Q: What does RPBE//rev-vdW-DF2 give for SiH4 on Si-terminated TaSi2(10-12) with 9.2 Cl atoms per nm² preadsorbed (A = 1.53 nm²) (remark: the same calculation in rev-vdW-DF2 missed its lab check on clean surfaces; the surface itself rearranges; an adsorbed state may be short-lived; the layer has a lower arrangement that the search missed; may include a further rebuilding of the surface; the layer is metastable; the clean surface was searched harder than the layer; it binds differently on the clean surface)?
A: The ΔE_ads relative to the clean surface (positive = weaker adsorption) is 0.29 eV.

Q: What does HSE06 ΔSCF on r2SCAN+rVV10 geometries give for a Ti atom (in C9H21O3Ti; bonded to 3 O, and to 3 O of the surface) of the adsorbed product of the step O-H* + Ti(OiPr)4 → O-Ti(OiPr)3* + iPrOH on hydroxylated monoclinic ZrO2(001), with 7.5 bridging OH per nm² (coverage 0.93 per nm²) (remark: its lab check passed, but had no case like this; its calibration, in a metal, may not carry over; the product may have lower forms; less sure for a transition metal in a compound)?
A: The Ti 2p3/2 BE (vs. E_vac of the adsorbate-free surface, one-point calibration to experiment) is 462.74 eV.

Q: What does PBEsol on r2SCAN geometries give for an excess La atom in non-crystalline GeO2 (charge state 0, averaged over the lowest-energy site in each cell) (remark: not checked against measurements; a learned potential made the glass; charge or spin leaves the guest in some cells)?
A: The dissolution energy relative to bulk La is -4.61 eV and the incorporation energy relative to an isolated La atom is -9.36 eV.

Task: estimate the HSE06 ΔSCF on r2SCAN geometries result for a Ga atom (neighbours O at 1.79, 1.86, 1.87 and 1.91 Å; nearest metal Ga at 3.20 Å; 2.1 Å from the defect) at an O vacancy (charge +2; the missing O was bonded to 3 Ga; nearest metals Ga at 1.9 Å, Ga at 2.1 Å, Ga at 2.4 Å, Ga at 3.1 Å and In at 3.3 Å) in amorphous InGaO_x (In/Ga = 1/2) (remark: not checked against measurements; a learned potential made the glass; without the cell's charged background, about 0.2 eV higher per unit of positive charge).
Answer: ΔBE(Ga 2p) relative to the Ga mean in the defect-free film 0.23 eV

Q: What does optB88-vdW//rev-vdW-DF2 give for the reaction Ni(CO)4* → Ni(CO)3* + CO* on Si-terminated NiSi2(111) precovered with 5.2 CO per nm² (1.15 nm² cell) (remark: the same calculation in rev-vdW-DF2 missed its lab check on clean surfaces' barriers; the surface itself rearranges)?
A: The energy barrier for the surface reaction from the adsorbed initial state is 0.53 eV and the ETS(covered) − ETS(clean), both relative to the gas phase is -0.17 eV.

Q: What does transition-state theory with Eckart tunneling on PW6B95-D3(BJ)//ωB97X-D3(BJ) give for the gas-phase silylation MoF5 + SiH2Cl2 → Mo(SiHCl2)F4 + HF (remark: not checked against measurements)?
A: The common logarithm of the high-pressure limiting rate coefficient in cm³ molecule⁻¹ s⁻¹ at 100 °C is -34.3, the common logarithm of the high-pressure limiting rate coefficient in cm³ molecule⁻¹ s⁻¹ at 200 °C is -30.2, the common logarithm of the high-pressure limiting rate coefficient in cm³ molecule⁻¹ s⁻¹ at 300 °C is -27.5 and the common logarithm of the high-pressure limiting rate coefficient in cm³ molecule⁻¹ s⁻¹ at 400 °C is -25.5.

Q: What does optB86b-vdW on r2SCAN geometries give for Li migration by the interstitial mechanism in Ti2CN (I41/amd) (an ordered alloy) (remark: not checked against measurements)?
A: The migration energy along [100] is 1.47 eV, the Em (3D) is 1.55 eV and the formation energy of the highest transition state for Li migration, referenced to bulk Li is 5.44 eV.

Q: What does HSE give for iridium on the cadmium site in zinc-blende cadmium(II) sulfide (remark: spin-orbit coupling matters here, and is left out; less sure for a partly filled d or f shell)?
A: The (+2/+1) double donor level above the valence band is 0.51 eV, the (+2/+1) double donor level below the conduction band is 1.60 eV, the (+1/0) donor level above the valence band is 0.99 eV and the donor ionization energy (+1/0) is 1.12 eV.

Task: estimate the r2SCAN on HSE06 geometries result for a defect pair of an aluminum vacancy and gallium on the aluminum site in wurtzite aluminium nitride (P63mc, #186) (q = 0, S = 3/2, approximate Cs symmetry).
Answer: summed spin population Σρ(Al) 0.00 electrons, summed spin population Σρ(Ga) 0.00 electrons and summed spin population Σρ(N) 3.00 electrons

Task: estimate the r2SCAN+rVV10 with HSE06 band edges result for arsenic on the sulfur site in stibnite antimony(III) sulfide (Pnma, #62) (4c Wyckoff site, 3-fold coordinated by antimony at 2.72 Å on average, optimal growth conditions for incorporation, arsenic and sulfur chemical potentials of -0.06 and -0.53 eV relative to the pure elements) (remark: not checked against measurements).
Answer: ΔHf (EF = E_VBM + Eg/2) 0.71 eV

Q: What does PBEsol on HSE06 geometries give for a defect pair of interstitial hydrogen and nitrogen on the arsenic site in cubic gallium(III) arsenide (charge 0, spin 1/2, about C3v symmetry, nucleus: Ga with 1 H at 2.19 Å and 3 As at 2.43 Å, with the most spin) (remark: the isotropic part lacks core polarization)?
A: The A_iso(⁶⁹Ga) is 913 MHz and the dipolar hyperfine coupling T(⁶⁹Ga) (A∥ = A_iso + 2T) is 81.8 MHz.

Q: What does HSE give for a defect pair of tungsten on the hafnium site and lutetium on the hafnium site in monoclinic hafnium dioxide (global-minimum configuration found for each charge state) (remark: the supercell may bias an open shell's anisotropy; not checked against measurements)?
A: The strain derivative of the defect formation energy, dE_f/dε, for biaxial tension in the (001) plane, q = -1, EF at the VBM is -81 meV/% and the formation energy change per unit tensile strain under [100] uniaxial stress, q = -1, EF at the valence band maximum is -60 meV/%.

Q: What does ωB97X-D3(BJ) give for gaseous AlMe2(iPr-amd)⁻ (doublet, anion of: (N,N'-diisopropylacetamidinato)dimethylaluminium) (remark: the ion is at best metastable)?
A: The central atom–ligand distance d(Al–C) is 2.006 Å, the central atom–ligand distance d(Al–N) is 1.885 Å, the θ_C-Al-C is 110 degrees, the smallest angle between Al–C and Al–N bonds at the same Al atom is 116 degrees, the max. bond angle C-Al-N is 119 degrees and the θ_N-Al-N is 73 degrees.

Task: estimate the r2SCAN ΔSCF on r2SCAN+rVV10 geometries result for a C atom (in C2H5OSi; bonded to 3 H and C) of the adsorbed product of the step O-H* + (O)2Si(OEt)2* → (O)3Si(OEt)* + EtOH (earlier: Si(OEt)4 binds at O-H and loses OEt as EtOH, then the grafted group loses OEt as EtOH to another O-H) on a-SiO2 with OH coverage of 4.1 nm⁻² (adsorbed at an areal density of 0.69/nm²) (remark: not checked against measurements; one small patch, and a learned potential made the glass; the surface is metastable, as it has a lower form; the product may have lower forms).
Answer: C 1s core-level shift (CLS) relative to C bonded to 3 H and C in gas-phase Si(OEt)4 -0.10 eV, initial-state part of the C 1s shift (relative to C bonded to 3 H and C in gaseous Si(OEt)4) 0.26 eV and final-state (screening) part of the C 1s shift (relative to C bonded to 3 H and C in gaseous Si(OEt)4) -0.36 eV

Task: estimate the LAK on r2SCAN geometries result for an O atom (bonded to 3 In; 1.67 Å from the defect) at interstitial H (charge -1; as a hydroxyl; nearest metals In at 2.5 Å, In at 2.6 Å, In at 2.7 Å, In at 2.8 Å and In at 2.9 Å) in amorphous In2O3 (a-In2O3) (remark: such values missed their lab check; a learned potential made the glass; it may ionize in a larger cell; metals trap two of the electrons, and in HSE06 such forms are almost never as stable as charge +1; includes a lasting rearrangement of the glass).
Answer: C_Q(¹⁷O) 3.21 MHz

Q: What does PBEsol ΔSCF on r2SCAN geometries give for a defect pair of nitrogen on the oxygen site and nitrogen on the oxygen site in rhombohedral perovskite lanthanum aluminum oxide (charge 0, atom: N with 1 N at 1.67 Å, 2 Al at 1.89 to 2.10 Å and 4 La at 2.50 to 2.99 Å, part of the defect) (remark: such values missed their lab check)?
A: The N 1s core-level binding energy shift relative to substitutional N on the O site in charge state -1 is 2.14 eV.

Q: What does GGA-PBEsol give for GB diffusion of Sb in the Σ5 (210)[001] symmetric tilt GB of fcc Rh (remark: the same calculation in r2SCAN missed its lab check)?
A: The ΔE for moving the solute from its most stable bulk Rh site to the segregation site (negative = downhill) is -0.80 eV.

Q: What does spin-polarized r2SCAN+rVV10 on geometries relaxed without spin give for a shorted capacitor of tetragonal (P42/nmc) ZrO2 (100) between O-ended RuO2(100) electrodes (8 cation planes thick, clamped to the polar phase's lattice, pseudocubic indices, fourfold axis in the plane along the polar phase's long axis, rutile RuO2 strained to fit the film, single domain) (remark: not checked against measurements; an electrode reconstructed; an interface reacted; an electrode reconstructed in the reference capacitor; the film didn't stay polar in the reference capacitor)?
A: The energy relative to the same capacitor with a film that started polar is -7 meV per formula unit.

Task: estimate the PBEsol on r2SCAN geometries result for germanium on the molybdenum site in tetragonal dimolybdenum nitride (I41/amd, #141) (remark: not checked against measurements; the host's order may not be its lowest; the perfect host can distort, which makes this less sure; may not be converged with the cell's size).
Answer: Ge impurity formation energy, referenced to bulk Ge and bulk Mo 1.31 eV

Task: estimate the HSE06 on r2SCAN geometries result for an O atom (bonded to 2 In and 2 Zn; 2.70 Å from the defect) at an O vacancy with one H 2.8 Å away (charge -1; as H on metal; the missing O was bonded to 3 In; the metals nearest to the vacant site are In at 1.4 Å, Zn at 2.0 Å, Zn at 2.4 Å, In at 2.5 Å and Zn at 3.2 Å) in amorphous InZnO_x (In/Zn = 2/1) (remark: such values missed their lab check; a learned potential made the glass; the structure isn't a minimum in HSE06; it may ionize in a larger cell; metals trap two of the electrons, and in HSE06 such forms are almost never as stable as charge +1).
Answer: C_Q(¹⁷O) -2.22 MHz

Task: estimate the r2SCAN+rVV10 result for polar orthorhombic (Pca21) ZrO2 with Y on 6.25% of the cation sites and Cl on 3.12% of the anion sites (no applied stress, Zr30Y2O62Cl2 quasirandom supercell (one configuration), homogeneous reversal via polar-spacer layer interchange) (remark: not checked against measurements).
Answer: relative energy of the reversed state (initial state = 0, dopants not redistributed) 55.9 meV per formula unit and Ps along c (ΔP/2) 45.1 μC/cm2

Q: What does r²SCAN give for an O atom (bonded to 2 In, 1 Ga and 1 Zn; 2.92 Å from the defect) at interstitial H (charge -1; as H on metal; nearest metals Zn at 1.8 Å, Zn at 1.8 Å, Zn at 2.5 Å, Zn at 2.7 Å and In at 3.0 Å) in amorphous In-Ga-Zn oxide (In:Ga:Zn = 1:1:2) (remark: not checked against measurements; a learned potential made the glass; usually not the lowest form at this charge; without the cell's charged background, about 0.2 eV higher per unit of positive charge; with the core hole its sign may differ)?
A: The ΔEB(O 1s, initial state) with respect to the pristine-film O average is 0.12 eV and the O 1s binding energy shift without final-state effects, relative to the same atom in the absence of the defect is 0.01 eV.

Task: estimate the DD-r2SCAN result for a defect pair of a carbon vacancy and sulfur on the carbon site in 4H-carborundum (P63mc, #186) (first defect on the hexagonal (h) and second on the cubic (k) C site, net magnetic moment 0 μB when the charge is +2 and 1 μB when it is +1) (remark: from an extrapolated curve; such barriers missed their lab check, and real ones can be far lower).
Answer: classical electron trapping barrier from configuration-coordinate potential energy curves, defect charge +2 before capture 0.59 eV

Q: What does HISS give for the N dopant at the O site of amorphous Ga-Zn-O with cation ratio Ga:Zn = 1:2 (where the host O had one 1.77 Å bond to Ga and two bonds to Zn of 1.90 and 1.96 Å) (remark: a learned potential made the glass; not checked against measurements, and a related check on crystals missed; one site in one model)?
A: The incorporation energy of ½N2 into the O vacancy (initial charge 0, final charge -1, Fermi energy at the CBM, negative if exothermic) is 0.04 eV and the incorporation energy of ½N2 into the O vacancy (initial charge +2, final charge -1, Fermi energy at the CBM, negative if exothermic) is -2.33 eV.

Q: What does HSE06 on r2SCAN geometries give for an O atom (bonded to 3 Ga; 2.64 Å from the defect) at an O vacancy with one H 3.0 Å away (charge -1; as H on metal; the missing O was bonded to 2 Ga and 1 Zn; the metals nearest to the vacant site are Zn at 1.8 Å, In at 2.0 Å, In at 2.5 Å, Ga at 3.3 Å and Ga at 3.5 Å) in a-In–Ga–Zn–O with cation ratio In:Ga:Zn = 2:3:1 (remark: such values missed their lab check; a learned potential made the glass; metals trap two of the electrons, and in HSE06 such forms are almost never as stable as charge +1; includes a lasting rearrangement of the glass)?
A: The C_Q(¹⁷O) is 6.27 MHz.

Task: estimate the ωB97M-V/SMD//B3LYP-D4 result for the aqueous cleavage of the Si-O bond of Si(OH)3-OPO(OH)2 (a cluster model of phosphosilicate glass) by HF with HCl (3 additional explicit water molecules, 1 M preassociated etchant, associative pathway) (remark: this method missed its lab check).
Answer: electronic energy of the reactant complex relative to the isolated reactants -78.0 kJ/mol, electronic energy of the first transition state (Si–F bond formation with hydrogen transfer) with respect to the isolated reactants -51.7 kJ/mol, electronic energy of the adduct intermediate relative to the separated reactants -102.1 kJ/mol, ΔE_elec of the Si–O bond-breaking transition state TS2 vs. separated reactants -87.1 kJ/mol and product complex (PC) electronic energy relative to infinitely separated reactants -107.0 kJ/mol

Task: estimate the rev-vdW-DF2 result for AlH3(N(CH3)3) adsorbed on Al/Ni-terminated NiAl(110) precovered with 2.1 PF3 per nm² (A = 0.94 nm²).
Answer: Bader charge on the adsorbate (net) 0.47 e, work function change upon adsorption, ΔΦ -1.47 eV and harmonic ν_max of the adsorbate 3068 1/cm

Task: estimate the binary-encounter-Bethe (BEB) theory on G0W0 levels//ωB97X-D3(BJ) result for gaseous Mo(NMe2)3 (name: tris(dimethylamido)molybdenum) (remark: not checked against measurements).
Answer: total electron ionization cross section at 50 eV 32.3 Å², total electron ionization cross section at 70 eV 33.8 Å², total electron ionization cross section at 100 eV 32.6 Å², total electron ionization cross section at 200 eV 25.6 Å², total electron ionization cross section at 500 eV 15.0 Å² and total electron ionization cross section at 1000 eV 9.03 Å²

Task: estimate the rev-vdW-DF2 result for the reaction Cu(C2H5)* + H* → Cu* + C2H6* on Al/Cu-terminated θ-CuAl2(101) (remark: this method missed its lab check).
Answer: activation barrier from reactants adsorbed at infinite separation 1.04 eV

Task: estimate the r²SCAN result for an O atom (bonded to 2 In and 2 Zn; 2.78 Å from the defect) at an O vacancy holding two H (charge 0; as two H on metals; the missing O was bonded to 1 In and 3 Zn; nearest metals In at 2.0 Å, Zn at 2.1 Å, Zn at 2.1 Å, Zn at 2.3 Å and In at 3.3 Å) in amorphous InZnO_x (In/Zn = 1/3) (remark: not checked against measurements; a learned potential made the glass; with the core hole its sign may differ).
Answer: ΔEB(O 1s, initial state) with respect to the pristine-film O average 0.25 eV and O 1s binding energy shift without final-state effects, relative to the same atom in the absence of the defect 0.09 eV

Q: What does DD-PBE0 give for H_i defect in amorphous In-Si oxide, cation ratio In:Si = 14:1 (remark: a learned potential made the glass; not checked against measurements; some of its traps are shallow in r2SCAN, and may ionise in a larger cell)?
A: The spread (1σ) of the +1/-1 defect transition level over sites is 0.24 eV and the site-to-site variation (standard deviation) of the +1/-1 level, after any energetically favourable hop at each charge is 0.23 eV.

Task: estimate the RPBE on r2SCAN+rVV10 geometries result for single Mo atom on freestanding 1H-MoTe2 monolayer with one Te vacancy in the top Te layer (remark: not checked against measurements; assumes that the spin changes freely; leaving the opening costs more).
Answer: top-to-bottom penetration barrier (Eb) from the as-landed adsorbed state 2.43 eV and Ea for penetration of the sheet from below, from the landing site 2.43 eV